am-In₂O₃, O atom (bonded to 4 In at 2.12 to 2.40 Å), defect-free quenched configuration #7 by LAK on r²SCAN geometries (remark: such values missed their lab check; a learned potential made the glass) → C_Q (e²qQ/h) of ¹⁷O 3.23 MHz
sinoite (Si₂N₂O), N-site C neighboring a N vacancy, lowest-energy structure taken separately for each charge by hybrid DFT (HSE06) (remark: the pair may not be bound; the supercell may bias an open shell's anisotropy; not checked against measurements) → ε(-1/-2) − E_VBM at ΔV/V = -1.5% (hydrostatic) 4.498 eV, ε(-1/-2) − E_VBM at ΔV/V = +1.5% (hydrostatic) 4.364 eV, ε(-1/-2) − E_VBM at -2% biaxial (001) strain 4.547 eV, ε(-1/-2) − E_VBM at +2% biaxial (001) strain 4.431 eV, thermodynamic transition level ε(-1/-2) relative to the valence band maximum, uniaxial stress along [100] giving -1% strain 4.466 eV, thermodynamic transition level ε(-1/-2) relative to the valence band maximum, uniaxial stress along [100] giving +1% strain 4.382 eV
gas-phase reaction Ti(SiH3)(OMe)3 → Ti(OMe)3 + SiH3 by a collision-limit estimate on ωB97M(2)//PBE0-D3(BJ) (remark: not checked against measurements) → upper-limit estimate of log10(k∞ / s⁻¹) at T = 200 °C -3.9, upper-limit estimate of log10(k∞ / s⁻¹) at T = 300 °C 0.1, upper-limit estimate of log10(k∞ / s⁻¹) at T = 400 °C 2.9
self-trapped holes (a peroxide at charge +2) in amorphous InGaZnO4 (cooled at 270 K/ps), on atoms within a few Å of an O site at the top of the valence band, originally bonded to Zn at 1.94 Å, Zn at 1.99 Å, Zn at 2.00 Å, In at 2.22 Å by DFT (r2SCAN) (remark: a learned potential made the glass; not checked against measurements, and a related check on crystals missed; a single hole may be bound too weakly; one site in one model; includes a lasting rearrangement of the glass) → trap depth Ec − Et (+/2+) 1.04 eV, trap depth Ec − Et (0/+) 1.31 eV, trap level Et − Ev (+/2+) 0.45 eV, trap level Et − Ev (0/+) 0.17 eV
subsurface interstitial H under the Ru(10-11) surface, the most weakly bound atom of an adsorbed layer of 10.6 H atoms/nm² (7 per cell), with the others left on the surface, most stable site up to 2.15 Å deep by rev-vdW-DF2 → largest shift in a host atom's position caused by all hydrogen atoms in the cell 0.11 Å, energy needed to deform the host lattice to accommodate all H atoms in the cell 0.30 eV
GaF3(01-12) at its fivefold site, ligand transfer F* + B(CH3)3 → CH3* + BF(CH3)2, which hands CH3 to a top Ga atom (originally bonded to 5 F), 2.01 nm² cell by transition-state theory on HSE06-D3(BJ)//r²SCAN+rVV10 (remark: r2SCAN+rVV10 missed its lab check on barriers; a lower path may exist; the products lie above the transition state) → log10 of the kinetic constant in s⁻¹ for the adsorbed molecule passing over the barrier at 150 °C 9.7, log10 of the kinetic constant in s⁻¹ for the adsorbed molecule passing over the barrier at 250 °C 10.3, log10 of the kinetic constant in s⁻¹ for the adsorbed molecule passing over the barrier at 350 °C 10.6
additional Cl atom in a-W₆₄B₂₀N₁₆, in one cell, at the highest saddle of the easiest endless path, with nearby atoms W 2.22, W 2.27, W 2.31, W 2.44, N 2.53, N 2.55, W 2.57 Å away, without zero-point energy by RPBE on rescaled r²SCAN geometries (remark: not checked against measurements; an unconverged hop may be higher; for H in metallic glasses such barriers are mostly above the measured ones; a learned potential made the glass) → permeation activation energy EP per atom with respect to Cl₂ gas 5.88 eV
a-InGaO (In:Ga = 2:1), O atom (bonded to 4 In; 3.53 Å from the defect) at an O vacancy holding one H (charge -1; as H on metal; the missing O was bonded to 2 In and 1 Ga; nearest metals Ga at 1.9 Å, In at 2.1 Å, In at 2.3 Å, In at 3.2 Å and Ga at 3.3 Å) by DFT (r2SCAN) (remark: such values missed their lab check; a learned potential made the glass; metals trap two of the electrons, and in HSE06 such forms are almost never as stable as charge +1) → C_Q (e²qQ/h) of ¹⁷O 3.20 MHz, EFG asymmetry parameter η 0.34
a-GaZnO (Ga:Zn = 5:1), Ga atom (with a share of the trapped electrons; neighbours O at 1.97, 1.97, 2.04 and 2.08 Å; nearest metal Ga at 2.44 Å; 2.24 Å from the defect) at interstitial H (charge -1; as a hydroxyl; nearest metals Ga at 2.2 Å, Zn at 2.5 Å, Ga at 2.5 Å, Ga at 2.7 Å and Ga at 3.1 Å) by HSE06 ΔSCF on r²SCAN geometries (remark: not checked against measurements; a learned potential made the glass; metals trap two of the electrons; includes a lasting rearrangement of the glass; without the cell's charged background, about 0.2 eV higher per unit of positive charge) → Ga 2p binding energy relative to the average for gallium in the defect-free film -0.55 eV
single Zr adatom on uncoated RuAl(110) by rev-vdW-DF2 (remark: the same calculation in r2SCAN+rVV10 missed its lab check on metal adatoms) → atomic adsorption energy with respect to the isolated atom (negative means binding) -7.038 eV
HCl-mediated splitting of the In–O bond in the In(OH)₂(H₂O)-OSi(OH)₃ cluster model of indium silicate in aqueous media, 3 additional explicit water molecules, 1 M preassociated etchant, incoming ligand binds to the metal first by PBE0-D3(BJ)/SMD//B3LYP-D4 (remark: this method missed its lab check; includes the metal's uptake of water; the metal may hold too few waters; forms with a further bridge, which can be much lower, were left out) → product-complex free energy at 25 °C, referenced to the free reactants -78.7 kJ mol⁻¹
(101)-oriented alpha-cristobalite SiO₂ with 4.9 Q3 Si-OH surface sites per nm², band of the rock of CH3 bonded to O (6 modes per cell) at the reacting site after the step Hf-O-H* + Ti(OMe)4 → Hf-O-Ti(OMe)3* + MeOH (earlier: HfCl4 binds at O-H and loses Cl as HCl, then H2O replaces the grafted group's Cl with OH, releasing HCl (three times)), 1.6 nm² supercell by rev-vdW-DF2 (remark: such values missed their lab check in r2SCAN+rVV10; the product may have lower forms) → intensity-weighted centroid of the harmonic frequencies 1129 cm⁻¹
cubic C [Fd-3m, cubic], substitutional Mg neighboring the C self-interstitial, net charge -2, C1 with pseudo-Cs symmetry by PBEsol at r²SCAN's lattice (remark: the defect has a further local mode, which wasn't calculated) → average distance between the defect C atom and 2 neighboring C atoms 1.533 Å
tetragonal (P42/nmc) ZrO2 with Ba on 6.25% of the cation sites and Ta on 12.5% of the cation sites, stress-free, one quasi-random Zr26Ta4Ba2O64 cell by r²SCAN+rVV10 (remark: this method missed its lab check; the tetragonal cell is distorted, and is tetragonal only on average) → mean static k value at fixed strain 31.3, smallest principal static relative permittivity, strain-clamped 29.1, intermediate principal component of the static permittivity tensor (clamped) 31.0, largest principal low-frequency dielectric constant, clamped (fixed strain) 33.8
surface reaction Si₃H₈* → SiH₃SiH₂* + SiH₃* on CoSi(100) (Co/Si termination) precovered with 0.6 iPr-dad/nm², 1.56 nm² cell, iPr-dad: 1,4-diisopropyl-1,4-diazabutadiene by harmonic transition-state theory on r²SCAN+rVV10//rev-vdW-DF2 (remark: the same calculation in rev-vdW-DF2 missed its lab check on clean surfaces' barriers; an adsorbate has partly split; an adsorbed state may be short-lived; it may split as it lands; the slab's lower magnetic state isn't used) → 200 °C forward rate constant, log10(k/s⁻¹) 7.7, 300 °C forward rate constant, log10(k/s⁻¹) 8.6, 400 °C forward rate constant, log10(k/s⁻¹) 9.2
SiHCl₃(ads) on Si-terminated t-WSi₂(112) (F precoverage = 14.5 nm⁻²), 1.24 nm² surface supercell by optB88-vdW//rev-vdW-DF2 (remark: the same calculation in rev-vdW-DF2 missed its lab check on clean surfaces; the surface itself rearranges; the layer rearranges into a lower form than its reference; the layer has a lower arrangement that the search missed; may include a further rebuilding of the surface) → adsorbate binding energy (negative = attractive) -0.56 eV, weakening of adsorption relative to the clean surface (positive if weaker) -0.05 eV
wurtzite AlN, N-site Sb, total spin moment of 0 μB in the 0 charge state and 1 μB in the -1 charge state by DD-r²SCAN (remark: from an extrapolated curve; such values missed their lab check) → reorganisation energy λ for q = -1, starting at the q = 0 equilibrium geometry 1.26 eV, HR factor, q = -1, starting at the q = 0 geometry 25
a-GaZnO (Ga:Zn = 2:1), Ga atom (with a share of the trapped electrons; neighbours O at 1.88, 1.93 and 1.95 Å; nearest metal Zn at 2.42 Å; 2.78 Å from the defect) at interstitial H (charge -1; as a hydroxyl; nearest metals Ga at 2.4 Å, Ga at 2.6 Å, Ga at 2.8 Å, Ga at 2.9 Å and Ga at 3.1 Å) by DFT (r2SCAN) (remark: not checked against measurements; a learned potential made the glass; metals trap two of the electrons; without the cell's charged background, about 0.2 eV higher per unit of positive charge; with the core hole its sign may differ) → initial-state gallium 1s core-electron binding energy minus its mean value in the film without defects -0.54 eV, initial-state gallium 1s core-electron binding energy minus that of the same atom without the defect -0.58 eV
monolayer NbOI₂ in the NbOI₂-type structure, relaxed from an initially polar configuration at a biaxial strain of +4% by r²SCAN+rVV10 (remark: not checked against measurements) → 2D stress along the M–O chain direction, tension positive 2.74 N/m, 2D stress along the halogen-bridged axis (tensile positive) 2.66 N/m
bare tetragonal SrTiO3(001), SrO-ended, ordered monolayer of the carboxylic acid C11H5F17O2 (R-COOH → RCOO* + H*, R = 1H,1H,2H,2H-perfluorodecyl, H* on a surface anion), 3.3 molecules per nm², 1 per cell by rev-vdW-DF2 (remark: this kind of calculation missed its lab check; such tilts were far too large) → angle between the chain axis and the surface normal 40 °
P-4m2 GaAlAs₂ doped with 1.4×10²¹ cm⁻³ C (6.25% of the As sites), ordered alloy, periodically repeated neutral dopants, lattice constants fixed at the undoped r2SCAN values, no SOC by DFT (r2SCAN) (remark: not checked against measurements) → penetration of the Fermi level into the valence band of the impurity-free host with as many holes in a uniform negative background 0.285 eV
rutile SnO2 [P42/mnm], Bi on Sn's site, net spin 0 μB at charge +1 and 1 μB at charge 0 by hybrid DFT (HSE06) → mass-weighted lattice relaxation ΔQ between the +1 and 0 charge states 1.35 amu^½ Å, largest shift in atomic position between the relaxed +1 and 0 charge states 0.10 Å
GaSe-type Ga₂SSe homobilayer with S-terminated inner faces, Se-terminated outer faces and Ga pairs mid-layer, sliding from the AbbA BccB to the AbbA CaaC stacking, bottom-up stacking notation, uppercase anions by optB86b-vdW (remark: not checked against measurements) → lattice constant set equal to that of the freestanding monolayer 3.684 Å, shift in the vacuum electrostatic potential step, Δ(V_above − V_below) 16.9 mV, switchable out-of-plane polarization P_2D (half the absolute change in dipole per area) 0.075 pC/m, C11 (2D, monolayer) 79.4 N/m, C12 (2D, monolayer) 18.2 N/m
H/Si(001)-(2×1) (fully covered apart from the reacting sites), band of the Ge-H stretch of GeH bonded to three Si (one mode per cell) at the reacting site before the step Br* + H* → HBr(g) (at neighbouring atoms of two dimers in one row (Ge-Br and Ge-H)), 2.4 nm² supercell by DFT (PBEsol) (remark: not checked against measurements; rough, from few k-points) → infrared intensity per cell, sum of the two in-plane polarizations 30 km/mol